Computed values

crystal & symmetry & system & method & remark & result \\
\hline
polar orthorhombic HfO$_{2}$ & Pca2$_{1}$ & Si substitutional on Hf adjacent to a vacant O site (Si$_{Hf}$–Va$_{O}$), q = -3, S = 1/2, 3-fold coordinated O site with a mean Hf–O distance of 2.10 Å, approximate C1 symmetry & r2SCAN on HSE06 geometries & the electron may be partly the host's own & total hafnium spin population 0.48 electrons; total oxygen spin population 0.25 electrons; total silicon spin population 0.27 electrons \\
HfZrO$_{4}$ & Pc & N substitutional on O adjacent to an Y substitutional on Zr (N$_{O}$–Y$_{Zr}$), polar orthorhombic polymorph, (001) planes occupied alternately by hafnium and zirconium, net charge +1, electron spin 1/2, at the oxygen position averaging 2.11 Å from 2 Hf and 1 Zr, symmetry close to C1 & r2SCAN on HSE06 geometries & - & total hafnium spin population 0.00 electrons; total nitrogen spin population 0.66 electrons; total oxygen spin population 0.31 electrons; total yttrium spin population 0.02 electrons; total zirconium spin population 0.01 electrons \\